Computed values

Compound, Space group, Method, Result
Y2AlGe3, "Pnma, No. 62", r2SCAN meta-GGA, crystal density 5.54 g/cm3; energy above the convex hull of competing phases 6 meV per atom; cohesive energy 4.63 eV atom⁻¹; DOS at E_F 0.35 per eV per atom
CuTaO3, C2/m, r²SCAN+U, elongation ratio of the Wulff shape 1.12; equilibrium crystal shape (ECS) flatness 1.06; area fraction of the dominant facet family in the Wulff shape 34 %; weighted surface energy γ̄ (Wulff shape) 0.78 J m-2; nanoparticle formation energy (size 5 nm) -2.293 eV atom⁻¹; sphericity (Wulff construction) 0.907